When Bi2W2O9 (Pbcn) is calculated with r2SCAN meta-GGA, the bulk modulus B is 68 GPa.